harmonic transition-state theory on RPBE//rev-vdW-DF2 predicts that Al(CH3)2Cl(ads) → Al(CH3)2(ads) + Cl(ads) on the Co(0001) surface (remark: it probably has a faster way to split; only an estimate, as no saddle converged; a reactant or product has no intact minimum; further bonds break past the saddle) has a log10 of the reverse rate coefficient in s⁻¹ per surface site at 300 °C, for unit coverages of the reacting species of 2.7. harmonic transition-state theory on RPBE//rev-vdW-DF2 predicts that N2O* dissociation to N2* + O* on N(CH3)2/Mo(110) with 4.5 N(CH3)2 species/nm² (lateral cell area: 1.12 nm²) (remark: the barrier may be far too high, as the path may not begin at the reactant's lowest pose; the barrier may be far too high, as the top wasn't joined to the reactant; no saddle, as the path falls straight to the products) has a log10 of the reverse rate coefficient in s⁻¹ per surface site at 300 °C, for unit coverages of the reacting species of -19.1. harmonic transition-state theory on optB88-vdW//rev-vdW-DF2 predicts that the reaction H2O2* → 2 OH* on W(110) (remark: the same calculation in rev-vdW-DF2 missed its lab check on barriers; no saddle, as the path falls straight to the products; a reactant or product has no intact minimum) has a log10 of the reverse rate coefficient in s⁻¹ per surface site at 300 °C, for unit coverages of the reacting species of -29.8. harmonic transition-state theory on r2SCAN+rVV10//rev-vdW-DF2 predicts that decomposition of adsorbed CHC to adsorbed CH and adsorbed atomic carbon on Si/Ti-terminated Ti5Si3(0001) (remark: the same calculation in rev-vdW-DF2 missed its lab check on barriers; run without spin, with rev-vdW-DF2's change with spin added; the program warned about an electronic state; an adsorbed atom has sunk below the surface) has a log10 of the reverse rate coefficient in s⁻¹ per surface site at 300 °C, for unit coverages of the reacting species of -23.3. harmonic transition-state theory on rev-vdW-DF2 predicts that the reaction Ru(Cp)* → Ru(cyclo[CCHCHCHCH])* + H* on Ru(10-11) (remark: this method missed its lab check on barriers; an adsorbate's ring lies on the surface, and has nearly left its metal) has a log10 of the reverse rate coefficient in s⁻¹ per surface site at 300 °C, for unit coverages of the reacting species of 3.7. harmonic transition-state theory on r2SCAN+rVV10//rev-vdW-DF2 predicts that the reaction SiH3Cl* → SiH3* + Cl* on Co/Si-terminated CoSi(100) precovered with 3.2 Me-amd per nm² (1.56 nm² cell, Me-amd: N,N'-dimethylacetamidinate) (remark: the same calculation in rev-vdW-DF2 missed its lab check on clean surfaces' barriers; the layer rearranges into a lower form than its reference; the layer has a lower arrangement that the search missed; the slab's lower magnetic state isn't used) has a log10 of the reverse rate coefficient in s⁻¹ per surface site at 300 °C, for unit coverages of the reacting species of -0.1. harmonic transition-state theory on rev-vdW-DF2 gives the reaction NiCl2* → NiCl* + Cl* on Ni-terminated δ-Ni2Si(100) (axes b < a < c) precovered with 13.4 Si per nm² (1.05 nm² cell) (remark: this method missed its lab check on clean surfaces' barriers; the surface itself rearranges; the saddle is mainly another motion than the bond's breaking) a log10 of the reverse rate coefficient in s⁻¹ per surface site at 300 °C, for unit coverages of the reacting species of 5.3. harmonic transition-state theory on r2SCAN+rVV10//rev-vdW-DF2 gives the reaction MoBr4* + SiI3* → MoBr3* + SiBrI3* on Si-terminated hexagonal MoSi2(10-11) (remark: the same calculation in rev-vdW-DF2 missed its lab check on barriers; the surface itself rearranges; close to its periodic image, so may depend on the cell's size; the path's real top is probably higher; only an estimate, as no saddle converged; further bonds break past the saddle) a log10 of the reverse rate coefficient in s⁻¹ per surface site at 300 °C, for unit coverages of the reacting species of 12.5. harmonic transition-state theory on r2SCAN+rVV10//rev-vdW-DF2 gives the reaction Ru(EtCp)2* → Ru(cyclo[C(CH2CH2)CHCHCHCH])(EtCp)* + H* on Al/Ru-terminated RuAl(110) (remark: the same calculation in rev-vdW-DF2 missed its lab check on barriers; an adsorbate's ring lies on the surface, and has nearly left its metal; the slab's lower magnetic state isn't used) a log10 of the reverse rate coefficient in s⁻¹ per surface site at 300 °C, for unit coverages of the reacting species of -7.9. harmonic transition-state theory on rev-vdW-DF2 predicts that HCOOH* dissociation to CHOH* + O* on CH2CHCH2/Rh(211) with 2.8 CH2CHCH2 species/nm² (lateral cell area: 1.07 nm²) (remark: this method missed its lab check on clean surfaces' barriers; the layer rearranges into a higher form than its reference, and a lower one may exist; the barrier may be too high, as the path starts above the reactants' lowest state) has a log10 of the reverse rate coefficient in s⁻¹ per surface site at 300 °C, for unit coverages of the reacting species of 4.8. harmonic transition-state theory on optB88-vdW//rev-vdW-DF2 gives the surface reaction between Al(CH3)3F* and PtF5* giving Al(CH3)2F* and Pt(CH3)F5* on platinum (111) (remark: the same calculation in rev-vdW-DF2 missed its lab check on barriers; a bond is so stretched that an adsorbate may be little more than its pieces; only an estimate, as no saddle converged) a log10 of the reverse rate coefficient in s⁻¹ per surface site at 300 °C, for unit coverages of the reacting species of -4.0. harmonic transition-state theory on RPBE//rev-vdW-DF2 predicts that CH3OH* dissociation to CH2OH* + H* on CH2CHCH2/Ir(111) with 2.9 CH2CHCH2 species/nm² (lateral cell area: 1.03 nm²) has a log10 of the reverse rate coefficient in s⁻¹ per surface site at 300 °C, for unit coverages of the reacting species of 8.4 and a log₁₀ of the reaction probability per gas-surface collision at 300 °C, without blocking by the layer of -15.4. harmonic transition-state theory on rev-vdW-DF2 gives the elementary step *SiH2I2 → *SiH2I + *I on Si-terminated C54-TiSi2(111) in the presence of 3.7 preadsorbed N(CH3)2 per nm² (lateral cell area: 1.36 nm²) (remark: this method missed its lab check on clean surfaces' barriers; the layer rearranges into a higher form than its reference, and a lower one may exist) a log10 of the reverse rate coefficient in s⁻¹ per surface site at 300 °C, for unit coverages of the reacting species of 2.9. harmonic transition-state theory on r2SCAN+rVV10//rev-vdW-DF2 gives the reaction H2O* + O* → 2 OH* on Al/Co-terminated CoAl(110) precovered with 6.6 AlCl per nm² (lateral cell area: 0.91 nm²) (remark: the same calculation in rev-vdW-DF2 missed its lab check on clean surfaces' barriers; the slab's lower magnetic state isn't used) a log10 of the reverse rate coefficient in s⁻¹ per surface site at 300 °C, for unit coverages of the reacting species of 6.1. harmonic transition-state theory on rev-vdW-DF2 gives the reaction OH* → H* + O* on Ni/Si-terminated NiSi(111) precovered with 13.0 O per nm² (1.16 nm² cell) (remark: this method missed its lab check on clean surfaces' barriers; the surface itself rearranges; the layer rearranges into a lower form than its reference; an adsorbed state may be short-lived; the layer has a lower arrangement that the search missed; may include a further rebuilding of the surface; may be too fast, as any rise to the separated fragments isn't counted) a log10 of the reverse rate coefficient in s⁻¹ per surface site at 300 °C, for unit coverages of the reacting species of 4.3. harmonic transition-state theory on RPBE//rev-vdW-DF2 predicts that the dissociation of Al(CH3)3* into Al(CH3)2* and CH3* on the Al-terminated Al3Ta(110) slab precovered by CH3O at 8.6 per nm² (lateral cell area: 1.4 nm²) (remark: the surface itself rearranges; the layer rearranges into a higher form than its reference, and a lower one may exist; an adsorbed state may be short-lived; the layer has a lower arrangement that the search missed; the saddle has no imaginary mode on a rigid slab; getting through the layer probably has a higher barrier) has a log10 of the reverse rate coefficient in s⁻¹ per surface site at 300 °C, for unit coverages of the reacting species of -15.4. harmonic transition-state theory on optB88-vdW//rev-vdW-DF2 gives the reaction W(CH3)* → W* + CH3* on Si-terminated tetragonal WSi2(112) precovered with 4.8 CH per nm² (lateral cell area: 1.24 nm²) (remark: the same calculation in rev-vdW-DF2 missed its lab check on clean surfaces' barriers; the layer rearranges into a higher form than its reference, and a lower one may exist; the surface itself rearranges; only an estimate, as no saddle converged) a log10 of the reverse rate coefficient in s⁻¹ per surface site at 300 °C, for unit coverages of the reacting species of 0.3. harmonic transition-state theory on optB88-vdW//rev-vdW-DF2 gives cleavage of SiH2Cl2* into SiHCl2* + H* on a NbSi2(10-12) slab terminated by Si and pre-covered by 7.8 CH3 per nm² (lateral cell area: 1.53 nm²) (remark: the same calculation in rev-vdW-DF2 missed its lab check on clean surfaces' barriers; the surface itself rearranges; the layer rearranges into a higher form than its reference, and a lower one may exist; may include a further rebuilding of the surface; the barrier may be far too high, as the top wasn't joined to the reactant; no saddle, as the path falls straight to the products) a log10 of the reverse rate coefficient in s⁻¹ per surface site at 300 °C, for unit coverages of the reacting species of 0.6. harmonic transition-state theory on r2SCAN+rVV10//rev-vdW-DF2 gives the dissociation of adsorbed SiH3SiH2SiH2 to adsorbed SiH2SiH2 and SiH3 on Si-terminated HfSi(210) (lattice constants b < c < a) (remark: the same calculation in rev-vdW-DF2 missed its lab check on barriers; no saddle was found on the path) a log10 of the reverse rate coefficient in s⁻¹ per surface site at 300 °C, for unit coverages of the reacting species of 6.2. harmonic transition-state theory on rev-vdW-DF2 predicts that the Cl-loss step SiCl3I* → SiCl2I* + Cl* on the ScSi(010) slab (Sc/Si-terminated, bulk cell edges c < a < b) (remark: this method missed its lab check on barriers; it probably has a faster way to split; only an estimate, as no saddle converged; a reactant or product has no intact minimum) has a log10 of the reverse rate coefficient in s⁻¹ per surface site at 300 °C, for unit coverages of the reacting species of -24.2. harmonic transition-state theory on r2SCAN+rVV10//rev-vdW-DF2 gives cleavage of Si3H8* into SiH3SiHSiH3* + H* on a NiSi2(111) slab terminated by Si and pre-covered by 1.7 PF3 per nm² (lateral cell area: 1.15 nm²) (remark: the same calculation in rev-vdW-DF2 missed its lab check on clean surfaces' barriers; an adsorbed state may be short-lived) a log10 of the reverse rate coefficient in s⁻¹ per surface site at 300 °C, for unit coverages of the reacting species of -1.3. harmonic transition-state theory on r2SCAN+rVV10//rev-vdW-DF2 predicts that the reaction HCl* + O* → OH* + Cl* on Al-terminated θ-CuAl2(001) precovered with 13.7 O per nm² (lateral cell area: 1.46 nm²) (remark: the same calculation in rev-vdW-DF2 missed its lab check on clean surfaces' barriers; the surface itself rearranges; the layer rearranges into a lower form than its reference; the layer has a lower arrangement that the search missed; the saddle has no imaginary mode on a rigid slab; the layer rearranges into a higher form than its reference, and a lower one may exist; may include a further rebuilding of the surface; may be too fast, as any rise to the separated fragments isn't counted) has a log10 of the reverse rate coefficient in s⁻¹ per surface site at 300 °C, for unit coverages of the reacting species of -5.3. harmonic transition-state theory on r2SCAN+rVV10//rev-vdW-DF2 predicts that the reaction Zr(MeCp)2* → Zr(cyclo[C(CH3)CHCCHCH])(MeCp)* + H* on Al-terminated D023-ZrAl3(110) (remark: the same calculation in rev-vdW-DF2 missed its lab check on barriers; an adsorbate's ring lies on the surface, and has nearly left its metal; the barrier may be too low, as DFT didn't follow the whole path) has a log10 of the reverse rate coefficient in s⁻¹ per surface site at 300 °C, for unit coverages of the reacting species of 3.1. harmonic transition-state theory on RPBE//rev-vdW-DF2 gives the reaction SiH4* + Cl* → SiH3* + HCl* on the Co/Si-terminated CoSi2(110) surface (remark: only an estimate, as no saddle converged; a reactant or product has no intact minimum) a log10 of the reverse rate coefficient in s⁻¹ per surface site at 300 °C, for unit coverages of the reacting species of 6.6. harmonic transition-state theory on RPBE//rev-vdW-DF2 predicts that the reaction SiCl* → Cl* + Si* on Ru/Si-terminated CsCl-type RuSi(110) precovered with 6.2 P per nm² (lateral cell area: 0.97 nm²) (remark: the surface itself rearranges; the barrier may be too high, as the path starts above the reactants' lowest state) has a log10 of the reverse rate coefficient in s⁻¹ per surface site at 300 °C, for unit coverages of the reacting species of 13.0. harmonic transition-state theory on rev-vdW-DF2 predicts that the reaction AlH(CH3)2* → Al(CH3)2* + H* on Al-terminated γ-TiAl(110) precovered with 4.4 N(CH3)2 per nm² (lateral cell area: 1.37 nm²) (remark: this method missed its lab check on clean surfaces' barriers; the layer rearranges into a higher form than its reference, and a lower one may exist) has a log10 of the reverse rate coefficient in s⁻¹ per surface site at 300 °C, for unit coverages of the reacting species of 5.8 and a log₁₀ of the reaction probability per gas-surface collision at 300 °C, without blocking by the layer of 0.0. harmonic transition-state theory on RPBE//rev-vdW-DF2 gives the reaction Si3H8* → SiH3SiH2* + SiH3* on Si-terminated IrSi(011) (axes b < a < c) precovered with 4.4 PF3 per nm² (1.57 nm² cell) (remark: the surface itself rearranges; a bond is so stretched that an adsorbate may be little more than its pieces; an adsorbed state may be short-lived; further bonds break past the saddle) a log10 of the reverse rate coefficient in s⁻¹ per surface site at 300 °C, for unit coverages of the reacting species of -0.8. harmonic transition-state theory on rev-vdW-DF2 gives the reaction Mo(HBr)(NH)Br* → Mo(NH)Br* + HBr* on Mo/N-terminated β-Mo2N(001) (remark: this method missed its lab check on barriers) a log10 of the reverse rate coefficient in s⁻¹ per surface site at 300 °C, for unit coverages of the reacting species of 5.1.